Calculated properties

| crystal | symmetry | method | bulk modulus [GPa] |
|---|---|---|---|
| Lu2SrF8 | C2/m | PET-MAD-S 1.6 (machine-learned potential) | 93 |
| Al5Co6Ge | Cmmm | PET-OMat-S (machine-learned potential) | 173 |
| Mg6CuZn | I4/mmm | PET-MAD-S 1.6 (machine-learned potential) | 44 |
| BiInNi3 | P-6m2 | PBEsol | 128 |
| ordered W0.6Mo0.4S2 | Cm | rVV10 | 59 |
| AgYS2 | P2/m | PBEsol | 62 |
| Ba2SnBi2 | Immm | SevenNet-0 (machine-learned potential) | 29 |
| NbSrNO2 | I4cm | HSE06 | 113 |
| Cu4Co3 | R-3m | EAM (force field) | 136 |
| Ba2Cu3AgO4 | C2/m | MACE-MPA-0 (machine-learned potential) | 60 |
| Al2HgTe2Se2 | P1 | r2SCAN | 34 |
| MoVTa8 | Cm | MACE-MPA-0 (machine-learned potential) | 207 |
| RhAsTe | P213 | HSE06 | 137 |
| AlRu2Si | P4/mmm | PET-OMAD-S (machine-learned potential) | 221 |
| GaAu2Sr | P6_3/mmc | PBEsol | 60 |
| Sr2Li2AsP | Pmc2_1 | PBEsol | 44 |
| Ba2CoN2 | C2/m | PBEsol | 44 |
| Ba3SrAg | Pm-3m | PBEsol | 15 |
| Si4CGe3 | Cm | MACE-MPA-0 (machine-learned potential) | 80 |
| AcLaTl2Se4 | P2/m | r2SCAN | 37 |
| TiHfSi | Pnma | MACE-MPA-0 (machine-learned potential) | 163 |
| Cr2AsPS8 | Cm | rVV10 | 34 |
| In3Ga5Se4S4 | Pm | rVV10 | 30 |
| YSeF | P-6m2 | WC | 101 |
| BaSr2Pd2Cd2 | C2/c | PET-OMat-S (machine-learned potential) | 32 |
| RhMnTiGe | F-43m | PET-OMat-S (machine-learned potential) | 191 |
| Ge3Te4 | C2/m | PBEsol | 42 |
| HfZr3Pt4Pd8 | I4/mmm | PET-OMAD-S (machine-learned potential) | 193 |
| GaScO3 | C2/c | MACE-MPA-0 (machine-learned potential) | 150 |
| Cu2HfSi2 | I4/mmm | PBEsol | 161 |
| SnSi5C6 | R3 | GFN1-xTB (tight binding) | 192 |
| WCo8 | I4/mmm | PBEsol | 257 |